{"formula": "sodium bismuth tantalum oxide Na2BiTaO6", "sg": "P21/c", "xc": "hybrid DFT (HSE06)", "calculated direct band gap [eV]": 2.84, "calculated E_g^SOC [eV]": 2.88}
{"formula": "In2Ta3HSe6", "sg": "P-3c1", "case": "face: (0 0 1)", "xc": "r2SCAN+rVV10", "elongation ratio of the Wulff shape": 1}
{"formula": "titanium sulfide Ti5S6", "sg": "P-3m1", "xc": "r2SCAN+rVV10", "remark": "the magnetic order is undecided", "largest site-resolved magnetic moment [μ_B]": 0.54, "saturation magnetisation μ_0M_s [T]": 0.00, "modulus of the electron spin polarization P(E_F) [%]": 0.00, "energy of the lowest non-ferromagnetic order relative to the ferromagnetic state [meV per magnetic atom]": -4}
{"formula": "BaCuInS3", "sg": "Pna21", "xc": "hybrid DFT (HSE06)", "calculated E_gap [eV]": 2.04}
{"formula": "Cs2TeSe4", "sg": "C2", "xc": "r2SCAN+rVV10", "mean atomic volume [A^3/atom]": 39.4}
{"formula": "La2CoO4", "sg": "I4/mmm", "xc": "hybrid DFT (HSE06)", "calculated E_gap [eV]": 3.39}
{"formula": "Ti-W-Fe-Al compound TiWFe4Al2", "sg": "P4/mmm", "xc": "hybrid DFT (HSE06)", "calculated direct band gap [eV]": 1.00, "calculated E_g^SOC [eV]": 0.80}
{"formula": "KAlTeSe", "sg": "C2/c", "xc": "r2SCAN+rVV10", "ΔE_f [eV/atom]": -1.09}
{"formula": "Li3Ti3Nb5Co8Si8", "sg": "Amm2", "case": "(010) surface, no spin", "xc": "DFT (r2SCAN)", "γ_surf [J m-2]": 2.82}
{"formula": "ScTaB3H", "sg": "R-3m", "xc": "DFT (r2SCAN)", "ΔE_f [eV/atom]": -0.80}
{"formula": "Ca-Ir-Ga compound Ca2Ir3Ga", "sg": "R-3m", "case": "(0001) surface plane", "xc": "RPBE", "DFT (RPBE) adsorption energy for N* [eV]": -1.08}
{"formula": "magnesium iridium germanide Mg4Ir7Ge6", "sg": "Im-3m", "case": "(111) surface plane", "xc": "DFT (r2SCAN)", "ΔE_ads of undissociated H2O at the r²SCAN level [eV]": -0.81}
{"formula": "yttrium actinium sulfide Y2AcS4", "sg": "Cmcm", "xc": "DFT (r2SCAN)", "D_calc [g/cm³]": 5.10, "decomposition energy (negative if stable) [meV/atom]": 2, "cohesive energy of the solid [eV/atom]": 5.80, "D(E_F) [per eV per atom]": 0.26}
{"formula": "MoO3·H2O", "sg": "P-1", "xc": "DFT (r2SCAN)", "D_calc [g/cm³]": 3.39, "decomposition energy (negative if stable) [meV/atom]": 19, "cohesive energy of the solid [eV/atom]": 4.71, "expt.": "density 3.4 g/cm³ (triclinic)"}
{"formula": "BaGeAs2", "sg": "I-42d", "case": "(110) surface plane", "xc": "DFT (r2SCAN)", "VBM depth below vacuum [eV]": 3.81}
{"formula": "ZnGeWO6", "sg": "P312", "xc": "DFT (r2SCAN)", "mean atomic volume [A^3/atom]": 10.7}